First-principles data

According to HSE06 on r2SCAN geometries, an O atom (bonded to 2 In and 2 Zn; 3.86 Å from the defect) at an O vacancy (charge 0; the missing O was bonded to 2 In and 2 Zn; nearest metals Zn at 1.7 Å, In at 2.1 Å, In at 2.1 Å, Zn at 2.7 Å and Zn at 3.3 Å) in amorphous In-Zn mixed oxide with a molar In-to-Zn ratio of 1:2 (remark: such values missed their lab check; a learned potential made the glass; it may ionize in a larger cell) has a C_Q(¹⁷O) of 1.60 MHz.
According to LAK on r2SCAN geometries, an O atom (bonded to 1 In and 2 Ga; 3.67 Å from the defect) at interstitial H (charge -1; as a hydroxyl; nearest metals Ga at 2.5 Å, Ga at 2.5 Å, Ga at 2.6 Å, Ga at 2.6 Å and Ga at 3.0 Å) in amorphous In-Ga oxide (In:Ga = 1:5) (remark: such values missed their lab check; a learned potential made the glass; metals trap two of the electrons, and in HSE06 such forms are almost never as stable as charge +1) has a C_Q(¹⁷O) of 4.50 MHz.
At the HSE06 on r2SCAN geometries level, an O atom (bonded to 4 In; 3.53 Å from the defect) at an O vacancy (charge +2; the missing O was bonded to 2 In and 1 Ga; nearest metals Ga at 2.3 Å, In at 2.5 Å, In at 2.5 Å, Ga at 2.6 Å and In at 2.9 Å) in amorphous In-Ga mixed oxide with a molar In-to-Ga ratio of 3:1 (remark: such values missed their lab check; a learned potential made the glass) shows a C_Q(¹⁷O) of 3.26 MHz.
According to LAK on r2SCAN geometries, an O atom (bonded to 3 In at 2.05 to 2.14 Å) in amorphous In-Ga-Zn oxide (In:Ga:Zn = 4:1:1) (defect-free, quenched sample 5) (remark: such values missed their lab check; a learned potential made the glass) has a C_Q(¹⁷O) of 2.71 MHz.
At the r²SCAN level, an O atom (bonded to 4 Zn; 3.10 Å from the defect) at interstitial H (charge -1; as a hydroxyl; nearest metals Zn at 2.2 Å, Zn at 2.3 Å, Zn at 2.3 Å, Zn at 2.4 Å and Zn at 2.5 Å) in amorphous Ga-Zn mixed oxide with a molar Ga-to-Zn ratio of 1:5 (remark: such values missed their lab check; a learned potential made the glass; it may ionize in a larger cell; metals trap two of the electrons, and in HSE06 such forms are almost never as stable as charge +1) shows a C_Q(¹⁷O) of -1.45 MHz and a quadrupolar asymmetry of 0.59.
At the HSE06 on r2SCAN geometries level, an O atom (bonded to 2 In and 1 Ga; 2.78 Å from the defect) at interstitial H (charge -1; as a hydroxyl; nearest metals Ga at 2.4 Å, In at 2.8 Å, In at 3.0 Å, In at 3.2 Å and Ga at 3.2 Å) in a-In–Ga–Zn–O with cation ratio In:Ga:Zn = 3:2:1 (remark: such values missed their lab check; a learned potential made the glass; it may ionize in a larger cell; metals trap two of the electrons, and in HSE06 such forms are almost never as stable as charge +1; includes a lasting rearrangement of the glass) shows a C_Q(¹⁷O) of 5.79 MHz.
According to HSE06 on r2SCAN geometries, an O atom (bonded to 4 In; to 3 In without the defect; 3.67 Å from the defect) at an O vacancy holding one H (charge -1; as H on metal; the missing O was bonded to 2 In and 2 Zn; nearest metals Zn at 2.1 Å, Zn at 2.2 Å, In at 2.5 Å, In at 2.5 Å and In at 3.2 Å) in amorphous In-Zn mixed oxide with a molar In-to-Zn ratio of 2:1 (remark: such values missed their lab check; a learned potential made the glass; the structure isn't a minimum in HSE06; it may ionize in a larger cell; metals trap two of the electrons, and in HSE06 such forms are almost never as stable as charge +1; includes a lasting rearrangement of the glass) has a C_Q(¹⁷O) of 2.99 MHz.
At the r²SCAN level, an O atom (bonded to 3 Ga; 3.36 Å from the defect) at an O vacancy (charge +2; the missing O was bonded to 3 Ga; nearest metals Ga at 1.8 Å, Ga at 2.4 Å, Ga at 2.6 Å, Ga at 2.9 Å and Ga at 3.3 Å) in amorphous Ga-Zn mixed oxide with a molar Ga-to-Zn ratio of 5:1 (remark: such values missed their lab check; a learned potential made the glass; includes a lasting rearrangement of the glass) shows a C_Q(¹⁷O) of 5.47 MHz and a quadrupolar asymmetry of 0.44.
According to LAK on r2SCAN geometries, an O atom (bonded to 2 In and 2 Zn; 3.89 Å from the defect) at an O vacancy (charge 0; the missing O was bonded to 2 Ga and 1 Zn; nearest metals Ga at 1.3 Å, Zn at 1.9 Å, Ga at 2.7 Å, Zn at 2.8 Å and In at 3.4 Å) in amorphous In-Ga-Zn oxide (In:Ga:Zn = 2:1:2) (remark: such values missed their lab check; a learned potential made the glass; includes a lasting rearrangement of the glass) has a C_Q(¹⁷O) of 3.85 MHz.
According to HSE06 on r2SCAN geometries, an O atom (bonded to 1 Ga and 3 Zn; 3.83 Å from the defect) at interstitial H (charge +1; as a hydroxyl; nearest metals Zn at 2.3 Å, Zn at 2.4 Å, Zn at 2.5 Å, Ga at 2.8 Å and Zn at 2.8 Å) in amorphous In-Ga-Zn oxide (In:Ga:Zn = 1:3:6) (remark: such values missed their lab check; a learned potential made the glass) has a C_Q(¹⁷O) of -3.04 MHz.
At the r2SCAN with semicore states level, an O atom (bonded to 2 In and 2 Ga at 1.85 to 2.62 Å) in amorphous In-Ga mixed oxide with a molar In-to-Ga ratio of 1:2 (defect-free, quenched sample 3) (remark: such values missed their lab check; a learned potential made the glass) shows a C_Q(¹⁷O) of 4.61 MHz.
According to r²SCAN, an O atom (of a hydroxyl; neighbours Ga at 1.82 Å (which has 4 O), Ga at 2.04 Å (4 O); H at 0.979 Å; 0.98 Å from the defect) at interstitial H (charge -1; as a hydroxyl; nearest metals Ga at 2.4 Å, Ga at 2.6 Å, Ga at 3.0 Å, Ga at 3.4 Å and Ga at 3.4 Å) in Ga2O3 in the amorphous state (remark: such values missed their lab check; a learned potential made the glass; metals trap two of the electrons; includes a lasting rearrangement of the glass; the sign means little, as η is near 1) has a C_Q(¹⁷O) of 7.40 MHz and a quadrupolar asymmetry of 0.91.
According to r2SCAN with semicore states, an O atom (bonded to 1 In and 2 Ga at 1.83 to 2.40 Å) in amorphous In-Ga-Zn oxide (In:Ga:Zn = 2:3:1) (defect-free, quenched sample 4) (remark: such values missed their lab check; a learned potential made the glass) has a C_Q(¹⁷O) of 4.20 MHz.
At the r²SCAN level, an O atom (bonded to 1 In, 1 Ga and 1 Zn; 2.93 Å from the defect) at an O vacancy with one H 4.3 Å away (charge +1; as H on metal; the missing O was bonded to 3 Ga and 1 Zn; the metals nearest to the vacant site are Ga at 2.1 Å, Zn at 2.2 Å, Ga at 2.4 Å, Ga at 2.5 Å and Ga at 3.1 Å) in low-density amorphous structure of InGaZnO4 at 5.53 grams per cubic centimetre (remark: such values missed their lab check; a learned potential made the glass; the structure isn't a minimum in HSE06) shows a C_Q(¹⁷O) of 5.65 MHz and a quadrupolar asymmetry of 0.25.
At the r²SCAN level, an O atom (bonded to 2 Ga and 1 Zn; 3.55 Å from the defect) at an O vacancy holding one H (charge -1; as H on metal; the missing O was bonded to 2 Ga and 1 Zn; nearest metals Ga at 1.9 Å, Zn at 2.1 Å, Ga at 2.6 Å, Zn at 3.0 Å and Zn at 3.1 Å) in amorphous Ga-Zn mixed oxide with a molar Ga-to-Zn ratio of 1:1 (remark: such values missed their lab check; a learned potential made the glass; metals trap two of the electrons) shows a C_Q(¹⁷O) of 5.13 MHz and a quadrupolar asymmetry of 0.57.
At the r²SCAN level, an O atom (bonded to 2 In and 1 Ga; 1.56 Å from the defect) at interstitial H (charge -1; as a hydroxyl; nearest metals Zn at 2.3 Å, In at 2.5 Å, Zn at 2.6 Å, In at 2.8 Å and In at 2.8 Å) in amorphous In-Ga-Zn oxide (In:Ga:Zn = 2:1:3) (remark: such values missed their lab check; a learned potential made the glass; it may ionize in a larger cell; metals trap two of the electrons, and in HSE06 such forms are almost never as stable as charge +1) shows a C_Q(¹⁷O) of 2.38 MHz and a quadrupolar asymmetry of 0.45.
At the LAK on r2SCAN geometries level, an O atom (bonded to 2 Ga and 2 Zn; 3.72 Å from the defect) at an O vacancy with one H 3.5 Å away (charge -1; as H on metal; the missing O was bonded to 2 Ga and 1 Zn; the metals nearest to the vacant site are Ga at 1.3 Å, Ga at 1.8 Å, Zn at 2.1 Å, Ga at 3.2 Å and Ga at 3.5 Å) in amorphous Ga-Zn oxide (Ga:Zn = 2:1) (remark: such values missed their lab check; a learned potential made the glass; metals trap two of the electrons) shows a C_Q(¹⁷O) of 5.21 MHz.
According to r2SCAN with semicore states, an O atom (bonded to 2 Ga and 1 Zn at 1.83 to 2.03 Å) in amorphous In-Ga-Zn oxide (In:Ga:Zn = 1:3:2) (defect-free, quenched sample 6) (remark: such values missed their lab check; a learned potential made the glass) has a C_Q(¹⁷O) of 5.42 MHz.
At the r2SCAN with semicore states level, an O atom (bonded to 4 In at 2.17 to 2.23 Å) in a-In–Ga–Zn–O with cation ratio In:Ga:Zn = 10:1:1 (defect-free, quenched sample 7) (remark: such values missed their lab check; a learned potential made the glass) shows a C_Q(¹⁷O) of 2.44 MHz.
At the LAK on r2SCAN geometries level, an O atom (bonded to 3 In and 1 Ga; 3.29 Å from the defect) at an O vacancy (charge +2; the missing O was bonded to 3 In and 1 Ga; nearest metals In at 2.4 Å, Ga at 2.5 Å, In at 2.5 Å, In at 2.6 Å and Ga at 3.3 Å) in amorphous In-Ga oxide (In:Ga = 2:1) (remark: such values missed their lab check; a learned potential made the glass; includes a lasting rearrangement of the glass) shows a C_Q(¹⁷O) of 3.41 MHz.
According to LAK on r2SCAN geometries, an O atom (bonded to 4 In; 2.72 Å from the defect) at interstitial H (charge -1; as H on metal; nearest metals Ga at 1.8 Å, In at 1.9 Å, Zn at 3.0 Å, In at 3.4 Å and In at 3.4 Å) in a-In–Ga–Zn–O with cation ratio In:Ga:Zn = 3:1:1 (remark: such values missed their lab check; a learned potential made the glass; usually not the lowest form at this charge) has a C_Q(¹⁷O) of 2.33 MHz.
According to r²SCAN, an O atom (bonded to 1 Ga and 3 Zn; 2.55 Å from the defect) at an O vacancy (charge 0; the missing O was bonded to 1 Ga and 3 Zn; nearest metals Ga at 1.4 Å, Zn at 1.6 Å, Zn at 2.2 Å, Zn at 2.3 Å and Zn at 3.2 Å) in amorphous Ga-Zn mixed oxide with a molar Ga-to-Zn ratio of 1:2 (remark: such values missed their lab check; a learned potential made the glass) has a C_Q(¹⁷O) of 3.05 MHz and a quadrupolar asymmetry of 0.73.
At the r²SCAN level, an O atom (neighbours Zn at 1.99 Å (which has 4 O), In at 2.11 Å (6 O), In at 2.12 Å (5 O); 3.23 Å from the defect) at an O vacancy (charge 0; the missing O was bonded to 3 In and 1 Zn; nearest metals In at 2.0 Å, In at 2.2 Å, In at 2.5 Å, Zn at 3.3 Å and In at 3.5 Å) in amorphous In-Zn mixed oxide with a molar In-to-Zn ratio of 5:1 (remark: such values missed their lab check; a learned potential made the glass; it may ionize in a larger cell) shows a C_Q(¹⁷O) of 4.65 MHz and a quadrupolar asymmetry of 0.55.
According to LAK on r2SCAN geometries, an O atom (bonded to 3 Ga; 2.22 Å from the defect) at an O vacancy holding two H (charge +2; as one H on metal and a hydroxyl; the missing O was bonded to 1 In, 1 Ga and 1 Zn; nearest metals Ga at 2.0 Å, In at 2.2 Å, Zn at 2.2 Å, Ga at 3.2 Å and Ga at 3.8 Å) in a-In–Ga–Zn–O with cation ratio In:Ga:Zn = 1:4:1 (remark: such values missed their lab check; a learned potential made the glass) has a C_Q(¹⁷O) of 4.24 MHz.